DFT results

[LAK] aluminium telluride (Al2Te3) (No. 9), (0 1 0) slab, 19.0 Å film: theoretical E_gap = 1.47 eV [observed: bulk Al2Te3 (phase not stated): band gap = 2.5 eV]